Calculations on Fr2KMoCl6 (Fm-3m) with r2SCAN+U+rVV10 yield a maximum local spin magnetic moment μ_spin within a sphere of 2.14 Bohr magnetons.